Task: estimate the hybrid DFT (HSE06) result for MgHgMn2Te4 in R3m, #160 (remark: not the ground state).
Answer: directionally averaged hole effective mass (harmonic mean) 0.252 m0 and maximum spin magnetic moment on a single atom 4.700 Bohr magnetons

Q: What does LAK give for Hf5Cr in Cmmm, #65?
A: The N(E) within ~0.2 eV of EF is 1.030 states/eV per atom.

Task: estimate the hybrid DFT (HSE06) result for SnGe2SeTe2 in Immm, #71.
Answer: calculated minimum direct band gap 0.384 eV

Q: What does DFT (r2SCAN) give for AgFe2SbTe4 in Aem2, #39 (+2.4% (001) biaxial strain, out-of-plane dimension fixed) (remark: doubtful: it relaxed to a cell whose proportions differ from the given one's by over 8%)?
A: The calculated band gap is 0.03 eV.

Task: estimate the r²SCAN+rVV10 result for TaCoSe5 in Cmcm, #63 (+1.5% uniaxial deformation along [100]).
Answer: volume per atom 20.9 A^3/atom

Q: What does MS-PBEl give for LiYCu4 in F-43m, #216?
A: The volume per atom is 14.9 A^3/atom.

Q: What does MACE-MPA-0 (machine-learned potential) give for Cu2InO4 in I41/a, #88?
A: The G_Hill is 51.61 GPa, the Young's modulus E in the Hill approximation is 137.4 GPa, the C11 is 216.1 GPa, the C12 is 98.74 GPa, the C13 is 86.35 GPa and the C33 is 250.5 GPa.

Task: estimate the hybrid DFT (HSE06) result for FeCo8 in I4/mmm (+2% uniaxial strain along [110]).
Answer: calculated band gap 0.00 eV

Task: estimate the optB88-vdW result for C7H4BrNS in P21, #4 (under 4.5 GPa).
Answer: effective mass of electrons 1.51 m0

Q: What does DFT-PBEsol give for Cu3BiSe4 in P-43m, #215?
A: The calculated band gap is 0.00 eV.

Q: What does DFT-PBEsol give for Cu2O in P42/mnm?
A: The E_f is -0.17 eV atom⁻¹.
In the lab, Cu2O (cubic, Pn-3m) shows a formation enthalpy of -168.6 kJ/mol.

Q: What does r²SCAN+rVV10 give for Ru4IrNiAl6 in P4mm, #99?
A: The volume per atom is 13.0 A^3/atom.

Q: What does HSE06+BSE give for C2H10BN in P21/c (at 3 GPa)?
A: The binding energy of the lowest Q = 0 exciton is 1.388 eV, the energy of the lowest optically active exciton is 6.542 eV and the n at 589 nm including e–h interaction is 1.724.

Q: What does DFT (r2SCAN) give for Ta2CrFeRu2 in C2/m, #12 (+3% uniaxial deformation along [100]) (remark: doubtful)?
A: The cell length a is 8.677 angstrom, the lattice parameter b is 5.140 angstrom, the lattice constant c is 4.839 angstrom, the ρ_calc is 12.62 g/cc, the nearest-neighbor distance averaged over all atoms is 2.586 angstrom and the minimum first-shell distance around Ta is 2.850 angstrom.

Q: What does DFT-PBEsol give for MgNb2S4 in Imm2, #44 (under 4 GPa)?
A: The bulk modulus B0 is 112 GPa.

Q: What does hybrid DFT (HSE06) give for Zr3Pd4In2 in P-3m1, #164?
A: The N(E) within ~0.2 eV of EF is 0.370 states/eV per atom.